First-principles data

r²SCAN with spin–orbit coupling predicts that apatite-type Sr5(AsO4)3Cl has a valence-band spin splitting Δ_v of 0.00 meV, a VB spin-splitting coefficient α of 0.00 eV Å, an energy separation of the spin-split conduction bands of 0.00 meV and a conduction-band spin-splitting coefficient α of 0.00 eV Å.
r²SCAN predicts that URuSn [P-62m] has an enthalpy of formation of -0.4 eV per atom.
r²SCAN predicts that Ba3In2GeSi [Imm2] has an enthalpy of formation of -0.6 eV per atom.
r²SCAN predicts that Sc8Al2Sn [C2/m, No. 12] has a Bader partial charge averaged over Al sites of -2.14 e and a Bader partial charge averaged over Sn sites of -2.25 e.
r²SCAN gives GdRh2In [P4/mmm] a number of electrons in occupied 5d states per Gd atom of 2.1, a centre of gravity of the occupied Gd 5d states with respect to the Fermi energy of -3.20 eV, a number of electrons in occupied 4f states per Gd atom of 7.1, a centre of gravity of the occupied Gd 4f states with respect to the Fermi energy of -4.76 eV, a number of electrons in occupied 4d states per Rh atom of 8.4 and a centre of gravity of the occupied Rh 4d states with respect to the Fermi energy of -2.54 eV.
r²SCAN gives Y2InSi [P21/m, No. 11] an imaginary part of the interband dielectric function at 3 eV of 12 and an imaginary part of the interband dielectric function at 5 eV of 9.4.
r²SCAN+rVV10 predicts that Ti2Te3 [P-31c, No. 163] has an atomic volume of 25 Å³/atom.
r²SCAN gives VMoNi2 [P4/mmm, No. 123] a Bader partial charge averaged over V sites of 0.95 e, a Bader partial charge averaged over Mo sites of 0.23 e and a Bader partial charge averaged over Ni sites of -0.59 e.